r2SCAN+rVV10 predicts that Mg2Sn2GeO8 (space group C2/m) has a mean electron mass of 0.32 electron masses.